non-crystalline S-Ge-As (20 at.% Ge and 8 at.% As, balance S) was studied in r2SCAN meta-GGA (remark: a learned potential made the glass), where its low-frequency dielectric constant equals 5.75. non-crystalline hafnium tantalum niobium oxide (Hf0.6Ta0.24Nb0.16O2.2) was studied in r2SCAN meta-GGA (remark: a learned potential made the glass), where its low-frequency dielectric constant equals 20.6. non-crystalline niobium lanthanum oxide (Nb0.78La0.22O2.28) was studied in r2SCAN meta-GGA (remark: a learned potential made the glass), where its low-frequency dielectric constant equals 26.3. non-crystalline aluminum silicon zirconium oxide (Al0.8Si0.14Zr0.06O1.6) was studied in r2SCAN meta-GGA (remark: a learned potential made the glass), where its low-frequency dielectric constant equals 8.60. Within r2SCAN meta-GGA, amorphous Zn36Ga33W17In14 oxide (remark: a learned potential made the glass) is found to have a low-frequency dielectric constant of 12.5. non-crystalline ITZO (Sn:Zn:In = 58:22:20) was studied in r2SCAN meta-GGA (remark: a learned potential made the glass), where its low-frequency dielectric constant equals 15.2. non-crystalline indium zinc tungsten oxide (In0.72Zn0.19W0.09O1.54) was studied in r2SCAN meta-GGA (remark: a learned potential made the glass), where its low-frequency dielectric constant equals 16.6. Within r2SCAN meta-GGA, non-crystalline hafnium aluminum oxide (Hf0.84Al0.16O1.92) (remark: a learned potential made the glass) is found to have a low-frequency dielectric constant of 17.0. Within r2SCAN meta-GGA, non-crystalline hafnium aluminum yttrium oxide (Hf0.38Al0.37Y0.25O1.69) (remark: a learned potential made the glass) is found to have a low-frequency dielectric constant of 16.5. Within r2SCAN meta-GGA, non-crystalline hafnium titanium scandium oxide (Hf0.74Ti0.15Sc0.11O1.945) (remark: a learned potential made the glass) is found to have a low-frequency dielectric constant of 20.3. non-crystalline SiAlON (29.2 at.% Si, 9.2 at.% Al, 40.7 at.% O and 21 at.% N) was studied in r2SCAN meta-GGA (remark: a learned potential made the glass), where its low-frequency dielectric constant equals 6.12. Within r2SCAN meta-GGA, non-crystalline zinc gallium tin oxide (Zn0.65Ga0.19Sn0.16O1.255) (remark: a learned potential made the glass) is found to have a low-frequency dielectric constant of 12.7. non-crystalline IGZO (Zn:In:Ga = 80:15:5) was studied in r2SCAN meta-GGA (remark: a learned potential made the glass), where its low-frequency dielectric constant equals 13.3. non-crystalline silicon strontium zinc oxide (Si0.52Sr0.39Zn0.09O1.52) was studied in r2SCAN meta-GGA (remark: a learned potential made the glass), where its low-frequency dielectric constant equals 9.04. amorphous Si90Y10 oxide was studied in r2SCAN meta-GGA (remark: a learned potential made the glass), where its low-frequency dielectric constant equals 5.09. Within r2SCAN meta-GGA, non-crystalline HfAlSiON (19.7 at.% Hf, 10.2 at.% Al, 6.6 at.% Si, 54.6 at.% O and 8.9 at.% N) (remark: a learned potential made the glass) is found to have a low-frequency dielectric constant of 13.5. non-crystalline HfSiON (32 at.% Hf, 5.7 at.% Si, 36.1 at.% O and 26.2 at.% N) was studied in r2SCAN meta-GGA (remark: a learned potential made the glass), where its low-frequency dielectric constant equals 21.0. Within r2SCAN meta-GGA, amorphous Si58C42 at 2.506 g/cm³ (remark: a learned potential made the glass) is found to have a low-frequency dielectric constant of 15.8. non-crystalline Si0.778N0.222:H (19 at.% H, 2.310 g/cc) was studied in r2SCAN meta-GGA (remark: a learned potential made the glass), where its low-frequency dielectric constant equals 11.3. non-crystalline lead tellurium oxide (Pb0.37Te0.63O1.63) was studied in r2SCAN meta-GGA (remark: a learned potential made the glass), where its low-frequency dielectric constant equals 20.9. Within r2SCAN meta-GGA, non-crystalline indium zinc aluminum oxide (In0.6Zn0.32Al0.08O1.34) (remark: a learned potential made the glass) is found to have a low-frequency dielectric constant of 14.4. non-crystalline indium tin germanium tungsten oxide (In0.38Sn0.35Ge0.15W0.12O1.93) was studied in r2SCAN meta-GGA (remark: a learned potential made the glass), where its low-frequency dielectric constant equals 14.5. non-crystalline niobium tantalum titanium oxide (Nb0.6Ta0.21Ti0.19O2.405) was studied in r2SCAN meta-GGA (remark: a learned potential made the glass), where its low-frequency dielectric constant equals 21.8. Within r2SCAN meta-GGA, non-crystalline hafnium aluminum lanthanum titanium oxide (Hf0.46Al0.24La0.24Ti0.06O1.76) (remark: a learned potential made the glass) is found to have a low-frequency dielectric constant of 19.3. Within r2SCAN meta-GGA, non-crystalline hafnium titanium yttrium oxide (Hf0.58Ti0.25Y0.17O1.915) (remark: a learned potential made the glass) is found to have a low-frequency dielectric constant of 20.9. Within r2SCAN meta-GGA, non-crystalline hafnium silicon tantalum niobium oxide (Hf0.3Si0.3Ta0.24Nb0.16O2.2) (remark: a learned potential made the glass) is found to have a low-frequency dielectric constant of 14.1. Within r2SCAN meta-GGA, amorphous Si92Ca8 oxynitride with 75% N (remark: a learned potential made the glass) is found to have a low-frequency dielectric constant of 8.18. Within r2SCAN meta-GGA, amorphous Si53Al30La12Ti5 oxide (remark: a learned potential made the glass) is found to have a low-frequency dielectric constant of 7.61. Within r2SCAN meta-GGA, non-crystalline aluminum hafnium oxide (Al0.68Hf0.32O1.66) (remark: a learned potential made the glass) is found to have a low-frequency dielectric constant of 12.1. non-crystalline ScHfZrON (13.6 at.% Sc, 12.9 at.% Hf, 10.3 at.% Zr, 55.6 at.% O and 7.6 at.% N) was studied in r2SCAN meta-GGA (remark: a learned potential made the glass), where its low-frequency dielectric constant equals 23.3. non-crystalline silicon zinc oxide (Si0.68Zn0.32O1.68) was studied in r2SCAN meta-GGA (remark: a learned potential made the glass), where its low-frequency dielectric constant equals 5.62. amorphous In44Ga37Sn19 oxide was studied in r2SCAN meta-GGA (remark: a learned potential made the glass), where its low-frequency dielectric constant equals 14.2.